First-principles data

- t-HfO2 (100) slab in vacuum (P42/nmc, 8 cation layers), 2 O removed from each face of the 37 Å² slab cell with 2 F added for each one, indexed using cell edges of 3.6, 3.6 and 5.2 Å: r²SCAN+rVV10 (remark: not checked against measurements; it may have no barrier to the lower form; only metastable) mean cation Bader charge in cation layer 1 (counted from the surface, mean of both faces) 2.68 e, mean cation Bader charge in cation layer 2 (counted from the surface, mean of both faces) 2.70 e, mean cation Bader charge in cation layer 3 (counted from the surface, mean of both faces) 2.68 e, mean cation Bader charge in cation layer 4 (counted from the surface, mean of both faces) 2.68 e
- isolated slab with 6 metal-atom layers built from bulk antipolar Pbca Hf0.5Zr0.5O2 in the (100) orientation, indices based on a 10.0 × 5.2 × 5.1 Å unit cell, layered Hf/Zr ordering, 3 adsorbed H2O per face, 27 Å² surface cell: r²SCAN+rVV10 (remark: not checked against measurements; some molecules are loosely bound and turn easily; sensitive to the arrangement of H) mean cation Bader charge in cation layer 1 (counted from the face with the higher vacuum level) 2.68 e, mean cation Bader charge in cation layer 2 (counted from the face with the higher vacuum level) 2.67 e, mean cation Bader charge in cation layer 3 (counted from the face with the higher vacuum level) 2.67 e, mean cation Bader charge in cation layer 4 (counted from the face with the higher vacuum level) 2.67 e, mean cation Bader charge in cation layer 5 (counted from the face with the higher vacuum level) 2.67 e, mean cation Bader charge in cation layer 6 (counted from the face with the higher vacuum level) 2.68 e
- a free-standing (110) film of 6 cation layers cut from tetragonal (P42/nmc) ZrO2, indexed on a 3.6 × 3.6 × 5.2 Å cell, in-plane lattice relaxed, with areas as cut, bare: r²SCAN+rVV10 (remark: not checked against measurements) mean cation Bader charge in cation layer 1 (counted from the surface, mean of both faces) 2.60 e, mean cation Bader charge in cation layer 2 (counted from the surface, mean of both faces) 2.68 e, mean cation Bader charge in cation layer 3 (counted from the surface, mean of both faces) 2.68 e